According to PBE0-D3(BJ)/SMD//B3LYP-D4, the aqueous transformation of the reactants HF and Zn(OH)(OGa(OH)2(H2O))(H2O)2 into the products GaF(OH)2(H2O) and Zn(OH)2(H2O)2 (undissociated solutes at 1 mol L⁻¹ in pure water, no explicit solvent molecules) (remark: checked against only a few measurements; the continuum hydrates HF too weakly) has a reaction Gibbs energy ΔrG at 25 °C of 30.5 kJ mol⁻¹.

At the LC-ωPBE-D3(BJ)/SMD//B3LYP-D4 level, the aqueous reaction H2O2 + [Si(OH)3(OGa(OH)3)]⁻ → [Ga(OH)3(OOH)]⁻ + Si(OH)4 (undissociated solutes at 1 mol L⁻¹ in pure water, no explicit solvent molecules) (remark: checked against only a few measurements) shows a reaction Gibbs energy ΔrG at 25 °C of 23.6 kJ mol⁻¹.

At the DLPNO-CCSD(T)/CBS//B3LYP-D4 plus ωB97M-V/SMD solvation level, the aqueous reaction HCl + Si2H6 → SiH3Cl + SiH4 (undissociated molecules at 1 mol/L in pure water, no explicit solvent) (remark: checked against only a few measurements) shows a reaction Gibbs energy ΔrG at 25 °C of -85.0 kJ mol⁻¹.

At the ωB97M-V/SMD//B3LYP-D4 level, the aqueous reaction H2O2 + Si(GeH3)2(OSiH3)2 → H2O + Si(GeH3)(OGeH3)(OSiH3)2 (undissociated molecules at 1 mol/L in pure water, no explicit solvent) (remark: checked against only a few measurements) shows a reaction Gibbs energy ΔrG at 25 °C of -473.3 kJ mol⁻¹ and an electronic reaction energy of -490.5 kJ mol⁻¹.

At the LC-ωPBE-D3(BJ)/SMD//B3LYP-D4 level, the aqueous reaction HCl + Si(OH)(OSiH3)3 → SiH3(OH) + SiCl(OH)(OSiH3)2 (undissociated molecules at 1 mol/L in pure water, no explicit solvent) (remark: checked against only a few measurements) shows a reaction Gibbs energy ΔrG at 25 °C of 17.9 kJ mol⁻¹.

At the PBE0-D3(BJ)/SMD//B3LYP-D4 level, the aqueous reaction HF + SiH(OH)2(GeH3) → SiHF(OH)2 + GeH4 (undissociated molecules at 1 mol/L in pure water, no explicit solvent) (remark: checked against only a few measurements; the continuum hydrates HF too weakly) shows a reaction Gibbs energy ΔrG at 25 °C of -131.7 kJ mol⁻¹.

At the LC-ωPBE-D3(BJ)/SMD//B3LYP-D4 level, the Si(CH3)3(OSiH3) + HCl reaction yielding SiCl(CH3)3 + SiH3(OH) in water (undissociated solutes at 1 mol L⁻¹ in pure water, no explicit solvent molecules) (remark: checked against only a few measurements) shows a reaction Gibbs energy ΔrG at 25 °C of -6.1 kJ mol⁻¹.

At the LC-ωPBE-D3(BJ)/SMD//B3LYP-D4 level, the reaction of Hf(OH)3(OHf(OH)3) with NH3 in water to yield Hf(OH)3(NH2) and Hf(OH)4 (undissociated solutes at 1 mol L⁻¹ in pure water, no explicit solvent molecules) (remark: checked against only a few measurements) shows a reaction Gibbs energy ΔrG at 25 °C of 83.8 kJ mol⁻¹.

At the ωB97M-V/C-PCM//B3LYP-D4 level, the CH3C(O)OOH + Si(CH3)(OSiH3)3 reaction yielding CH3COOH + Si(OCH3)(OSiH3)3 in water (undissociated solutes at 1 mol L⁻¹ in pure water, no explicit solvent molecules) (remark: checked against only a few measurements) shows a reaction Gibbs energy ΔrG at 25 °C of -325.1 kJ mol⁻¹.

According to ωB97M-V/C-PCM//B3LYP-D4, the NH2OH + Si(OH)2(SiH3)2 reaction yielding Si(OH)2(ONH2)(SiH3) + SiH4 in water (undissociated solutes at 1 mol L⁻¹ in pure water, no explicit solvent molecules) (remark: checked against only a few measurements) has a reaction Gibbs energy ΔrG at 25 °C of -117.5 kJ mol⁻¹.

According to DLPNO-CCSD(T)/CBS//B3LYP-D4 plus ωB97M-V/SMD solvation, the aqueous reaction Br2 + S(GeH3)(GeH2OH) → SBr(GeH3) + GeH2Br(OH) (undissociated molecules at 1 mol/L in pure water, no explicit solvent) (remark: checked against only a few measurements) has a reaction Gibbs energy ΔrG at 25 °C of -70.8 kJ mol⁻¹.

According to PBE0-D3(BJ)/SMD//B3LYP-D4, the aqueous transformation of the reactants HF and Ga(OH)2(NHGa(OH)2(H2O))(H2O) into the products Ga(OH)2(NH2)(H2O) and GaF(OH)2(H2O) (undissociated solutes at 1 mol L⁻¹ in pure water, no explicit solvent molecules) (remark: checked against only a few measurements; the continuum hydrates HF too weakly) has a reaction Gibbs energy ΔrG at 25 °C of -46.7 kJ mol⁻¹.

According to LC-ωPBE-D3(BJ)/SMD//B3LYP-D4, the NH3 + Si(OH)2(SiH3)2 reaction yielding Si(OH)2(NH2)(SiH3) + SiH4 in water (undissociated solutes at 1 mol L⁻¹ in pure water, no explicit solvent molecules) (remark: checked against only a few measurements) has a reaction Gibbs energy ΔrG at 25 °C of -70.8 kJ mol⁻¹.

At the DLPNO-CCSD(T)/CBS//B3LYP-D4 plus ωB97M-V/SMD solvation level, the NH3 + SiF2(OH)(OSiH3) reaction yielding SiF2(OH)(NH2) + SiH3(OH) in water (undissociated solutes at 1 mol L⁻¹ in pure water, no explicit solvent molecules) (remark: checked against only a few measurements) shows a reaction Gibbs energy ΔrG at 25 °C of 42.2 kJ mol⁻¹.

At the DLPNO-CCSD(T)/CBS//B3LYP-D4 plus ωB97M-V/SMD solvation level, the HCl + GaCl2(PH2)(H2O) reaction yielding PH3 + GaCl3(H2O) in water (undissociated solutes at 1 mol L⁻¹ in pure water, no explicit solvent molecules) (remark: checked against only a few measurements) shows a reaction Gibbs energy ΔrG at 25 °C of -66.5 kJ mol⁻¹.

At the ωB97M-V/SMD//B3LYP-D4 level, the reaction in water with reactants H2SO4 and Si(OH)2(OSiH3)2 and products Si(OH)2(OSiH3)(OS(O)2(OH)) and SiH3(OH) (undissociated solutes at 1 mol L⁻¹ in pure water, no explicit solvent molecules) (remark: checked against only a few measurements) shows a reaction Gibbs energy ΔrG at 25 °C of 21.0 kJ mol⁻¹ and an electronic reaction energy of 13.1 kJ mol⁻¹.

At the DLPNO-CCSD(T)/CBS//B3LYP-D4 plus ωB97M-V/SMD solvation level, the aqueous reaction H2O2 + Al(OH)2(NHAl(OH)2(H2O))(H2O) → Al(OH)2(OOH)(H2O) + Al(OH)2(NH2)(H2O) (undissociated molecules at 1 mol/L in pure water, no explicit solvent) (remark: checked against only a few measurements) shows a reaction Gibbs energy ΔrG at 25 °C of -24.6 kJ mol⁻¹.

According to ωB97M-V/SMD//B3LYP-D4, the aqueous reaction HF + SiH(GeH3)(SiH3)2 → SiHF(GeH3)(SiH3) + SiH4 (undissociated molecules at 1 mol/L in pure water, no explicit solvent) (remark: checked against only a few measurements; the continuum hydrates HF too weakly) has a reaction Gibbs energy ΔrG at 25 °C of -94.2 kJ mol⁻¹ and an electronic reaction energy of -85.6 kJ mol⁻¹.

At the ωB97M-V/C-PCM//B3LYP-D4 level, the aqueous reaction HF + SiCl(OH)2(OSiH3) → HCl + SiF(OH)2(OSiH3) (undissociated molecules at 1 mol/L in pure water, no explicit solvent) (remark: checked against only a few measurements) shows a reaction Gibbs energy ΔrG at 25 °C of -48.1 kJ mol⁻¹.

At the ωB97M-V/C-PCM//B3LYP-D4 level, the HCl + GeF(OH)2(OSiH3) reaction yielding SiH3(OH) + GeFCl(OH)2 in water (undissociated solutes at 1 mol L⁻¹ in pure water, no explicit solvent molecules) (remark: checked against only a few measurements) shows a reaction Gibbs energy ΔrG at 25 °C of -18.5 kJ mol⁻¹.

At the ωB97M-V/C-PCM//B3LYP-D4 level, the CH3C(O)OOH + GeH(GeH3)(SiH3)2 reaction yielding CH3COOH + GeH(SiH3)2(OGeH3) in water (undissociated solutes at 1 mol L⁻¹ in pure water, no explicit solvent molecules) (remark: checked against only a few measurements) shows a reaction Gibbs energy ΔrG at 25 °C of -326.1 kJ mol⁻¹.

According to DLPNO-CCSD(T)/CBS//B3LYP-D4 plus ωB97M-V/SMD solvation, the aqueous reaction H2O + [BF3(OH)]⁻ → HF + [BF2(OH)2]⁻ (undissociated molecules at 1 mol/L in pure water, no explicit solvent) (remark: ωB97M-V favors borates' fluorination far too much, to judge by measurements; the continuum hydrates HF too weakly) has a reaction Gibbs energy ΔrG at 25 °C of 51.4 kJ mol⁻¹.

According to PBE0-D3(BJ)/SMD//B3LYP-D4, the aqueous reaction H2O + H16Si10 (SMILES [SiH2]1[SiH]2[SiH2][SiH]3[SiH2][SiH]1[SiH2][SiH]([SiH2]2)[SiH2]3) → H18OSi10 (SMILES O[SiH]1[SiH2][SiH]2[SiH2][SiH]([SiH3])[SiH2][SiH]([SiH2]1)[SiH2]2) (undissociated solutes at 1 mol L⁻¹ in pure water, no explicit solvent molecules) (remark: checked against only a few measurements) has a reaction Gibbs energy ΔrG at 25 °C of -3.4 kJ mol⁻¹.

At the DLPNO-CCSD(T)/CBS//B3LYP-D4 plus ωB97M-V/SMD solvation level, the aqueous reaction HF + SiHF2(GeH3) → SiHF3 + GeH4 (undissociated molecules at 1 mol/L in pure water, no explicit solvent) (remark: checked against only a few measurements; the continuum hydrates HF too weakly) shows a reaction Gibbs energy ΔrG at 25 °C of -138.3 kJ mol⁻¹.